First-principles data

| crystal | case | method | remark | result |
|---|---|---|---|---|
| indium zinc oxide (amorphous, 1 In per 2 Zn) | O atom (neighbours Zn at 1.97 Å (which has 4 O), Zn at 2.02 Å (4 O), Zn at 2.12 Å (5 O), In at 2.44 Å (6 O)), defect-free, quenched sample 3, 1 eV broadening, energy scale calibrated to ZnO's measured peak | LAK with a full core hole on r²SCAN geometries | such values missed their lab check; a learned potential made the glass | oxygen K-edge XAS onset (0.25 Mb cross-section threshold) 531.26 eV; center of gravity of the O K-edge absorption from 528 to 548 eV 538.21 eV; energy of the 1st of 3 peaks in the oxygen K-edge X-ray absorption spectrum 533.0 eV; hν at the 2nd of 3 O K-edge absorption maxima 538.5 eV; energy of the 3rd of 3 absorption maxima at the oxygen K edge 547.4 eV |
| a-InGaZnO (In:Ga:Zn = 1:3:6) | Zn atom (bonded to 5 O at 1.98 to 2.19 Å), defect-free, quenched sample 5 | r²SCAN | such values missed their lab check; a learned potential made the glass | ⁶⁷Zn quadrupolar coupling constant C_Q 9.7 MHz; electric-field-gradient (EFG) asymmetry η 0.55 |